{"formula": "Al diffusion along the Σ5 (001) twist GB in fcc Rh", "xc": "DFT-PBEsol", "remark": "the same calculation in r2SCAN missed its lab check", "segregation energy from its most stable site in bulk Rh (negative if bound) [eV]": -0.19}